compound & system & functional & remark & energy required for desorption of the etch product [eV] \\
\hline
chlorinated m-HfO$_2$($\bar{1}$11) with 9.2 Cl/nm² & reaction Hf(acac)3* + Cl* → Hf vacancy + HfCl(acac)3(g) at a top Hf atom (originally bonded to 4 O and 3 Cl), surface area of 1.31 nm² per cell & HSE06-D3(BJ)//r2SCAN+rVV10 & not checked against measurements; a state may be metastable; crowded by its periodic images; includes the strain of a crowded layer; may include a rearrangement of the surface & 2.28 \\
fluorinated monoclinic ZrO$_2$($\bar{1}$11) surface at a F coverage of 18.0 nm⁻² & reaction Zr(acac)3* + F* → Zr vacancy + ZrF(acac)3(g) at a top Zr atom (originally bonded to already come out onto the surface, 6.4 Å from its site, and has 6 F), 1.33 nm² supercell with the surface rebuilt & ωB97M-V//r2SCAN+rVV10 & not checked against measurements; includes a rearrangement of the surface; the surface has many rebuilt forms, and lower ones may exist; the surface is metastable, as it has a lower form & 4.11 \\
α-AlF$_3$(01$\bar{1}$2) with one extra AlF$_3$ formula unit & reaction AlBr2* + F* → AlFBr2(g) at the added Al atom (originally bonded to 5 F), surface area of 1.92 nm² per cell & ωB97M-V//r2SCAN+rVV10 & not checked against measurements; a state may be metastable & 3.01 \\
ZnF$_2$(110) surface & reaction ZnBr2* → Zn vacancy + ZnBr2(g) at a top Zn atom (originally bonded to 5 F), surface area of 1.65 nm² per cell & rev-vdW-DF2//r2SCAN+rVV10 & not checked against measurements & 2.31 \\
β-ZrF$_4$($\bar{1}$11) surface & reaction Zr(CO)* + 4 F* → Zr vacancy + ZrF4(CO)(g) at a top Zr atom (originally bonded to 6 F), surface area of 1.80 nm² per cell & RPBE//r2SCAN+rVV10 & not checked against measurements & 0.23 \\
Cu(111) with an adatom & reaction Cu(hfac)* → Cu(hfac)(g) at the added Cu atom (originally bonded to 3 Cu), 1.37 nm² cell & rev-vdW-DF2//r2SCAN+rVV10 & not checked against measurements & 2.15 \\
YF3(010) & reaction Y(NH3)* + 3 F* → Y vacancy + YF3(NH3)(g) at a top Y atom (originally bonded to 8 F), 1.66 nm² cell & r2SCAN+rVV10 & not checked against measurements & 6.35 \\
CuCl2(001) & reaction Cu(hfac)* + Cl* → Cu vacancy + CuCl(hfac)(g) at a top Cu atom (originally bonded to 4 Cl), 1.67 nm² cell & HSE06-D3(BJ)//r2SCAN+rVV10 & not checked against measurements; a lower magnetic state may exist; its electronic state is in doubt & 1.71 \\